1. 0.5 ML O(3-fold hollow)/Mo(110)-(2×1), Al atom (bonded to 3 Cl, and to O of the surface) of intact adsorbed AlCl3, 0.89 nm⁻² coverage: RPBE ΔSCF on r2SCAN+rVV10 geometries (remark: its lab check passed, but had no case like this; its calibration, in a metal, may not carry over; at best metastable, as a reacted form is lower) EB(Al 2p3/2) (EF = 0, calibrated to one experimental line) 74.98 eV
2. pristine RuAl(110), surface Al atom (bonded to 6 Ru and 2 Al, and to O of the adsorbate; 0.1 Å above the adsorbate-free surface's top heavy atom) beside intact adsorbed HCOOH, 1.00 nm⁻² coverage: PBEsol ΔSCF on r2SCAN+rVV10 geometries (remark: its lab check passed, but had no case like this; its calibration, in a metal, may not carry over; at best metastable, as a reacted form is lower) EB(Al 2p3/2) (EF = 0, calibrated to one experimental line) 72.32 eV
3. pristine α-Al2O3(0001), surface Al atom (bonded to 3 O, and to F of the adsorbate; 0.3 Å above the adsorbate-free surface's top heavy atom; one of 2 alike) beside the adsorbed product of the step MoF6 → MoF5* + F*, 0.73 nm⁻² coverage: r2SCAN ΔSCF on r2SCAN+rVV10 geometries (remark: its lab check passed, but had no case like this; its calibration, in a metal, may not carry over; the product may have lower forms) Al 2p3/2 XPS binding energy referred to the vacuum level of the surface before adsorption and calibrated to a single measured peak 79.12 eV
4. Ir(111)-(2×2) with 0.25 ML of O in fcc sites, Al atom (bonded to 3 Cl, and to O of the surface) of intact adsorbed AlCl3, 0.98 nm⁻² coverage: r2SCAN ΔSCF on r2SCAN+rVV10 geometries (remark: its lab check passed, but had no case like this; its calibration, in a metal, may not carry over) EB(Al 2p3/2) (EF = 0, calibrated to one experimental line) 74.09 eV
5. pristine NiAl(110), surface Al atom (bonded to 6 Ni and 4 Al, and to Ni of the adsorbate; level with the adsorbate-free surface's top heavy atom) beside reacted Ni(CO)4 (split into C3NiO3 (on Al and Ni) and CO (on Ni)), 1.08 nm⁻² coverage: PBEsol ΔSCF on r2SCAN+rVV10 geometries (remark: its lab check passed, but had no case like this; its calibration, in a metal, may not carry over; other products may be lower) EB(Al 2p3/2) (EF = 0, calibrated to one experimental line) 72.50 eV
6. pristine AlN(10-10), surface Al atom (bonded to 3 N, and to C of the adsorbate; 0.1 Å above the adsorbate-free surface's top heavy atom; one of 2 alike) beside reacted GaMe3 (split into CH3Ga (on Al and N) and 2 × CH3 (on Al)), 1.08 nm⁻² coverage: r2SCAN ΔSCF on r2SCAN+rVV10 geometries (remark: its lab check passed, but had no case like this; its calibration, in a metal, may not carry over; other products may be lower) Al 2p3/2 XPS binding energy referred to the vacuum level of the surface before adsorption and calibrated to a single measured peak 77.49 eV
7. pristine Al(111), surface Al atom (bonded to 6 Al, and to F of the adsorbate; 0.3 Å above the adsorbate-free surface's top heavy atom; one of 2 alike) beside reacted WF6 (split into F5W (on Al) and F (on Al)), 0.91 nm⁻² coverage: RPBE ΔSCF on r2SCAN+rVV10 geometries (remark: its lab check passed, but had no case like this; other products may be lower) EB(Al 2p3/2) (EF = 0, calibrated to one experimental line) 73.18 eV, XPS chemical shift of Al 2p3/2 from the substrate component 0.54 eV
8. pristine Ru(0001), Al atom (bonded to 3 Cl, and to 3 Ru of the surface) of intact adsorbed AlCl3, 0.99 nm⁻² coverage: r2SCAN ΔSCF on r2SCAN+rVV10 geometries (remark: its lab check passed, but had no case like this; its calibration, in a metal, may not carry over; at best metastable, as a reacted form is lower) EB(Al 2p3/2) (EF = 0, calibrated to one experimental line) 73.56 eV
9. OH-terminated amorphous SiO2 (4.1 OH nm⁻²), Al atom (bonded to C and 2 Cl, and to O of the surface) of intact adsorbed AlMeCl2, 0.69 nm⁻² coverage: HSE06 ΔSCF on r2SCAN+rVV10 geometries (remark: its lab check passed, but had no case like this; one small patch, and a learned potential made the glass; the surface is metastable, as it has a lower form; its calibration, in a metal, may not carry over) Al 2p3/2 XPS binding energy referred to the vacuum level of the surface before adsorption and calibrated to a single measured peak 80.16 eV
10. H/Si0.5Ge0.5(100)-(2×1) with two H per dimer, one on each atom, Al atom (in C5H13AlO; bonded to O and 2 C, and to Ge of the surface) of reacted AlMe2(OiPr) (inserted into a surface Ge-Si bond), 0.82 nm⁻² coverage: r2SCAN ΔSCF on r2SCAN+rVV10 geometries (remark: its lab check passed, but had no case like this; one random arrangement of the alloy; its calibration, in a metal, may not carry over; other products may be lower) Al 2p3/2 XPS binding energy referred to the vacuum level of the surface before adsorption and calibrated to a single measured peak 77.53 eV
11. Si(100)-p(2×2) (clean, buckled dimers), Al atom (in AlCl2; bonded to 2 Cl, and to Si of the surface) of reacted AlMeCl2 (split into AlCl2 (on Si) and CH3 (on Si)), 0.85 nm⁻² coverage: PBEsol ΔSCF on r2SCAN+rVV10 geometries (remark: its lab check passed, but had no case like this; its calibration, in a metal, may not carry over; other products may be lower) Al 2p3/2 XPS binding energy referred to the vacuum level of the surface before adsorption and calibrated to a single measured peak 79.49 eV
12. OH-terminated amorphous InGaZnO4 (6.9 OH nm⁻²), Al atom (bonded to 3 C, and to O of the surface) of intact adsorbed AlEt3, 0.86 nm⁻² coverage: HSE06 ΔSCF on r2SCAN+rVV10 geometries (remark: its lab check passed, but had no case like this; one small patch, and a learned potential made the glass; the surface is metastable, as it has a lower form; its calibration, in a metal, may not carry over; at best metastable, as a reacted form is lower) Al 2p3/2 XPS binding energy referred to the vacuum level of the surface before adsorption and calibrated to a single measured peak 76.73 eV
13. bare Rh(111), Al atom (in C2H6Al; bonded to 2 C, and to 3 Rh of the surface) of reacted AlHMe2 (split into C2H6Al (on Rh) and H (on Rh)), coverage 1.01 per nm²: RPBE ΔSCF on r2SCAN+rVV10 geometries (remark: its lab check passed, but had no case like this; its calibration, in a metal, may not carry over; other products may be lower) EB(Al 2p3/2) (EF = 0, calibrated to one experimental line) 72.45 eV